First-principles data

B2O4Sr (Pbcn) / r2SCAN / density: 3.35 g/cm³ / energy above competing phases: 7 meV/atom / cohesive energy: 6.56 eV/atom
Cd2Ge2Sb3P (C2) / r²SCAN+rVV10 / magnetic moment: 0.00 μB/atom
Lu-Ir-Sn compound LuIrSn (P-62m), gap: HSE06 / an index that was given by hand (remark: with an index that was given by hand) / mask's difference in best focus between two pitches: 7.5 nm / thickness for an optical density of 3 at 193 nm: 64 nm / contrast of the mask's dense lines: 95.8 % / film's refractive index n at 193 nm: 1.55 / film's extinction coefficient k at 193 nm: 1.70
As2CuO7Sc (C2), (20-1)-oriented surface / r2SCAN (remark: may be polar) / surface energy: 0.56 J/m2